tetragonal (P42/nmc) phase of HfO$_2$ doped with Yb on 12.5% of cation sites, with 3.12% of the O sites vacant for charge compensation, stress-free, one quasi-random Hf28Yb4O62 cell
functional: HSE06
remark: not checked against measurements; the tetragonal cell is distorted, and is tetragonal only on average; nearer to cubic than to tetragonal
shortest edge of the pseudocubic cell: 5.106 Å
middle edge of the pseudocubic cell: 5.114 Å
longest edge of the pseudocubic cell: 5.127 Å

bare NiAl(110) surface, C atom (bonded to 3 H and Zn; one of 2 alike) of intact adsorbed ZnMe2, coverage 1.08 per nm²
functional: RPBE ΔSCF on r2SCAN+rVV10 geometries
remark: not checked against measurements; at best metastable, as a reacted form is lower
core-level C 1s binding-energy shift (relative to C bonded to 3 H and Zn in gaseous ZnMe2, after adding the adsorbate-free surface's work function): -2.05 eV

Zn single atom on suspended monolayer h-BN with a single V_B defect, where it lands, in a periodic sheet of 71 atoms
functional: r2SCAN+rVV10
highest filled level relative to the vacuum (on the atom's side): -5.58 eV
lowest empty level relative to the vacuum (on the atom's side): -5.32 eV

the gas-phase reaction CuCp(PF3) → CuCp + PF3
functional: ωB97M(2)//PBE0-D3(BJ)
remark: this method missed its lab check
bond dissociation enthalpy at 298 K: 212.7 kJ/mol

otherwise H-saturated Si(110), reaction F* + H* → HF(g) (recombinative desorption) at two bonded surface atoms (Ge-F and Ge-H), 1.25 nm² cell
functional: HSE06-D3(BJ)//r2SCAN+rVV10 with a ωB97M-V cluster correction
remark: r2SCAN+rVV10 missed its lab check on barriers
activation barrier: 2.30 eV
reverse barrier (from the adsorbed products): 0.66 eV

MoCl$_5$* on Si-terminated Mo$_3$Si(110)
functional: detailed balance with unit sticking on RPBE//rev-vdW-DF2
remark: the same calculation in rev-vdW-DF2 missed its lab check on binding energies
log10 of the desorption rate constant in s⁻¹ (200 °C): -2.1
log10 of the desorption rate constant in s⁻¹ (300 °C): 1.5
log10 of the desorption rate constant in s⁻¹ (400 °C): 3.9

aqueous cleavage of the Si-O bond of Si(OH)2-O in the ring Si(OH)2O(Si(OH)2O) (a cluster model of strained SiO2) by OH⁻, 3 further explicit waters, etchant at 1 mol/L, associative path
functional: ωB97M-V/SMD//B3LYP-D4
remark: this method missed its lab check; the change with temperature is unreliable
Gibbs energy barrier at 80 °C (largest rise from the reactants or any minimum reached first): 45.2 kJ/mol
log10 of the Eyring rate per bond in s⁻¹ (80 °C, 1 mol/L of etchant): 6.2

reaction Rh(Me-amd)* → Rh* + Me-amd* on Al/Rh-terminated RhAl(110), Me-amd: N,N'-dimethylacetamidinate
functional: optB88-vdW//rev-vdW-DF2
remark: the same calculation in rev-vdW-DF2 missed its lab check
activation barrier from the adsorbed reactant: 0.07 eV

product complex (PC) for the abstraction TaBr$_5$(g) + SiH$_3$(g) → TaBr$_4$(g) + SiH$_3$Br(g), doublet
functional: PBE0-D3(BJ)//ωB97X-D3(BJ)
remark: not checked against measurements; strong spin-orbit coupling is left out
enthalpy at 298 K relative to the separated reactants: -126.3 kJ/mol

substitutional Zn on the B site next to V_N in suspended monolayer h-BN
functional: HSE06
remark: not checked against measurements
formation energy when neutral (from hcp Zn, α-B and N2 gas): 8.26 eV

isolated neutral S–Sc atom pair, lowest electronic state found, head-on collision, by centre-of-mass energy
functional: scalar-relativistic CCSD(T)
remark: not checked against measurements
distance of closest approach (at 1 eV): 1.639 Å
distance of closest approach (at 3 eV): 1.579 Å
distance of closest approach (at 30 eV): 1.212 Å
distance of closest approach (at 100 eV): 0.941 Å
distance of closest approach (at 300 eV): 0.701 Å
distance of closest approach (at 1000 eV): 0.4531 Å

bare NiSi(010) slab (Miller indices referred to the Pnma cell with b shortest), etch step CHF3(g) → CHF2 (on 1 Si) + F (on 1 Si) (CHF3 breaking its C-F bond), 1.13 nm² cell
functional: transition-state theory on r2SCAN+rVV10
remark: not checked against measurements; a structure isn't fully relaxed; the surface is metastable, as it has a lower form
log10 of the rate of crossing the barrier in s⁻¹ (from the gas at 1 Torr, per free site, 25 °C): -6.4
log10 of the rate of crossing the barrier in s⁻¹ (from the gas at 1 Torr, per free site, 250 °C): -2.6
log10 of the rate of crossing the barrier in s⁻¹ (from the gas at 1 Torr, per free site, 600 °C): -0.3
log10 of the rate constant of crossing the barrier in s⁻¹ (from the adsorbed state, 25 °C): 0.0
log10 of the rate constant of crossing the barrier in s⁻¹ (from the adsorbed state, 250 °C): 5.2
log10 of the rate constant of crossing the barrier in s⁻¹ (from the adsorbed state, 600 °C): 8.0

gas-phase formation of SiF$_3$OCH$_3$ and HF from SiF$_4$ and CH$_3$OH by protonolysis
functional: transition-state theory with Eckart tunneling on r2SCAN-D4//ωB97X-D3(BJ)
remark: the same calculation in ωB97M-V missed its lab check on rates
log10 of the rate constant in cm³ molecule⁻¹ s⁻¹ (100 °C, high-pressure limit): -23.2
log10 of the rate constant in cm³ molecule⁻¹ s⁻¹ (200 °C, high-pressure limit): -21.2
log10 of the rate constant in cm³ molecule⁻¹ s⁻¹ (300 °C, high-pressure limit): -19.8
log10 of the rate constant in cm³ molecule⁻¹ s⁻¹ (400 °C, high-pressure limit): -18.9

surface reaction CH$_2$CO_ads → CH$_2$C_ads + O_ads on single-crystal Mo(321)
functional: rev-vdW-DF2
remark: this method missed its lab check
activation barrier from the adsorbed reactant: 0.34 eV
energy of the transition state relative to the gas-phase reactant: -2.66 eV

LiLaGe2 in Pnma, r2SCAN structure, axes b < a < c
functional: PBEsol
ballistic conductance per area (across the (001) plane): 0.149 ×10¹⁵ S/m²
ballistic conductance per area (across the (100) plane): 0.159 ×10¹⁵ S/m²
ballistic conductance per area (across the (010) plane): 0.258 ×10¹⁵ S/m²
ballistic conductance per area (across the (110) plane): 0.243 ×10¹⁵ S/m²
ballistic conductance per area (across the (101) plane): 0.156 ×10¹⁵ S/m²
ballistic conductance per area (across the (011) plane): 0.248 ×10¹⁵ S/m²

gas-phase reaction In(dmap) → In + dmap, dmap: 1-dimethylamino-2-propoxo
functional: a collision-limit estimate on r2SCAN-D4//PBE0-D3(BJ)
remark: not checked against measurements; spin-orbit coupling is treated only roughly
log10 of an upper bound on the high-pressure rate constant in s⁻¹ (200 °C): -20.9
log10 of an upper bound on the high-pressure rate constant in s⁻¹ (300 °C): -14.3
log10 of an upper bound on the high-pressure rate constant in s⁻¹ (400 °C): -9.6